According to LAK on r2SCAN geometries, an O atom (bonded to 1 Ga and 2 Zn at 1.84 to 1.92 Å) in melt-quenched amorphous InGaZnO4 (quench rate 270 K/ps) (pristine structure from quench run 1) (remark: such values missed their lab check; a learned potential made the glass) has a C_Q(¹⁷O) of 4.45 MHz.